Crystal  Symmetry  Case  Theory  Remark  Axial ⁹¹Zr hyperfine coupling b (A∥ = a + 2b) [MHz]
monoclinic zirconium oxide  P2_1/c, no. 14  point defect C_O, charge -1, spin 1/2, on the O site with 4 Zr at a mean 2.21 Å, about C1 symmetry, nucleus: Zr with 6 O at 2.05 to 2.31 Å and 1 C at 2.28 Å, 2.28 Å from the atom with the most spin  HSE06  this charge is never the stable one; the isotropic part lacks core polarization  -18.7
hafnium zirconate (HfZrO4)  Pc, no. 7  (Vac_Zr + Vac_O) complex, polar orthorhombic phase, Hf and Zr in alternate (001) planes, charge -3, spin 1/2, on the O site with 1 Hf and 2 Zr at a mean 2.11 Å, about C1 symmetry, nucleus: Zr with 6 O at 2.00 to 2.28 Å, with the most spin  PBEsol on HSE06 geometries  the isotropic part lacks core polarization  -13.9